Q: What does rVV10 give for Ta_W (next to 6 Te) in ordered WS0.5Te1.5 (space group P-3m1, no. 164) (1 out of 12) (remark: doubtful)?
A: The total magnetic moment per cell is 0.222 Bohr magnetons and the maximum atom-resolved spin moment is 0.039 Bohr magnetons.

Q: What does PBEsol give for Ta8Ag (space group I4/mmm, no. 139)?
A: The atomic volume is 18 Å³/atom.

Task: estimate the HSE06 result for Zr_Sc in Sc4Ru3In (space group P4/mmm, no. 123) (1 out of 16).
Answer: ΔE_sub -0.1 eV

Task: estimate the RS-DDH result for a neutral O interstitial in Ga4P3As (space group Cc) (32-atom cell).
Answer: computed largest Eg near the Fermi energy 1.781 eV and computed energy of the lowest unoccupied state relative to the highest occupied state 1.781 eV
In experiments on GaP0.75As0.25 (alloy, F-43m), the band gap is 2.12 eV (300 K, indirect, single-crystal epitaxial film, optical measurement).